AlO(OH)·H2O (P1) by r2SCAN+rVV10 → total magnetic moment per atom 0.00 μB per atom
hafnium disulfide (P3̄m1) by DFT (PBE) → volume per atom 26.4 Å³/atom